TiNbMn4 (space group P63mc) by PBEsol → shear modulus of elasticity 63 GPa, E-modulus 175 GPa
monoclinic Ta3Ni4WTe4 (space group P2/m, no. 10) by r²SCAN+rVV10 → shear modulus of elasticity 27 GPa, E-modulus 70 GPa
PaIr3B2 (space group P6/mmm) by PBEsol → shear modulus of elasticity 162 GPa, E-modulus 411 GPa
Cr4OF14 (space group C2/m) by r²SCAN+U+rVV10 → shear modulus of elasticity 34 GPa, E-modulus 80 GPa
rhombohedral Li3Cu3Ni2O8 (space group R-3m, no. 166) by r²SCAN+U → shear modulus of elasticity 88 GPa, E-modulus 221 GPa
orthorhombic ordered Sr2Hf0.5Ti0.5O4 (space group Cmmm, no. 65) by r2SCAN → shear modulus of elasticity 77 GPa, E-modulus 193 GPa
orthorhombic ZrPdSi (space group Pnma, no. 62) by r2SCAN → shear modulus of elasticity 98 GPa, E-modulus 246 GPa
monoclinic Y2Zr4O11 (space group Cc, no. 9) by r2SCAN → shear modulus of elasticity 97 GPa, E-modulus 252 GPa; vs experimental value: (ZrO2)0.8(Y2O3)0.2 (alloy, cubic, Fm-3m): Young's modulus 185 GPa (single crystal, 293 K, static modulus, after annealing)
monoclinic Pr2Co2Al (space group C2/c, no. 15) by r2SCAN → shear modulus of elasticity 24 GPa, E-modulus 65 GPa
orthorhombic MnFe4In5O15 (space group Cmcm, no. 63) by r²SCAN+U+rVV10 → shear modulus of elasticity 74 GPa, E-modulus 197 GPa
orthorhombic NiCrRhO4 (space group Imma, no. 74) by r²SCAN+U → shear modulus of elasticity 64 GPa, E-modulus 172 GPa
tetragonal ordered Mg0.5Hg0.5SiP2 (space group I-4, no. 82) by r2SCAN → shear modulus of elasticity 41 GPa, E-modulus 106 GPa